Simulation summary

Task: estimate the HSE06 result for ordered Ta0.5Nb0.5N [Pmm2, orthorhombic].
Answer: lowest optical phonon at the zone centre (negative if imaginary) 129.2 cm⁻¹

Task: estimate the HSE06 result for Mg2Cd3S3Se2 [R3m, rhombohedral] (biaxially strained by +3% in the (0001) plane).
Answer: lowest optical phonon at the zone centre (negative if imaginary) 30.69 cm⁻¹

Q: What does PBEsol give for Ta3W2Nb [P4/mmm]?
A: The lowest optical phonon at the zone centre (negative if imaginary) is 66.64 cm⁻¹.

Task: estimate the r2SCAN result for NiAgCu3 [Imm2, orthorhombic] (biaxially strained by -1.5% in the (001) plane).
Answer: lowest optical phonon at the zone centre (negative if imaginary) 102.3 cm⁻¹

Q: What does HSE06 give for Pb4CdS3Se2 [I4mm, tetragonal] (biaxially strained by +1.5% in the (110) plane)?
A: The lowest optical phonon at the zone centre (negative if imaginary) is -63.46 cm⁻¹.

Task: estimate the PET-OMAD-S (machine-learned potential) result for La3YLu2Se3S3 [Cm, monoclinic].
Answer: lowest optical phonon at the zone centre (negative if imaginary) 41.52 cm⁻¹

Q: What does rVV10 give for AsPO2F6 [P-1] (at 2 GPa)?
A: The lowest optical phonon at the zone centre (negative if imaginary) is 50.68 cm⁻¹.

Q: What does PET-OMat-S (machine-learned potential) give for Co3PdSi4 [R3, rhombohedral]?
A: The lowest optical phonon at the zone centre (negative if imaginary) is 128.8 cm⁻¹.

Task: estimate the r2SCAN result for Ba2SrLa3Ca6 [I4mm, tetragonal] ((110)-plane biaxial strain: +3%, cell clamped out of plane).
Answer: lowest optical phonon at the zone centre (negative if imaginary) 40.81 cm⁻¹

Q: What does r2SCAN+D3(BJ) give for NaH2N [P-421m, tetragonal] (biaxially strained by -1% in the (001) plane)?
A: The lowest optical phonon at the zone centre (negative if imaginary) is 147.8 cm⁻¹.

Task: estimate the PET-OMat-S (machine-learned potential) result for WC-type NbN (ε_[11-20] = -3%, uniaxial).
Answer: lowest optical phonon at the zone centre (negative if imaginary) 520.5 cm⁻¹

Q: What does PET-OMAD-S (machine-learned potential) give for NaLiGa2S4 [I-4, tetragonal]?
A: The lowest optical phonon at the zone centre (negative if imaginary) is 94.38 cm⁻¹.

Q: What does r2SCAN give for rhombohedral BaBiO3 (sheared by +3.38% between the [1-100] and [0001] axes) (remark: doubtful: the cells may differ in a second way, such as a distortion that only some of them made, so their differences needn't come from the stated change)?
A: The lowest optical phonon at the zone centre (negative if imaginary) is 41.10 cm⁻¹.

Task: estimate the r2SCAN+rVV10 result for ReSeTe [P3m1, trigonal].
Answer: lowest optical phonon at the zone centre (negative if imaginary) 97.02 cm⁻¹

Q: What does PBEsol give for CsRbK2CuAs2 [R3m, rhombohedral]?
A: The lowest optical phonon at the zone centre (negative if imaginary) is 34.06 cm⁻¹.

Task: estimate the PET-OMAD-S (machine-learned potential) result for Cd3HgS2Te2 [R3m, rhombohedral].
Answer: lowest optical phonon at the zone centre (negative if imaginary) 21.81 cm⁻¹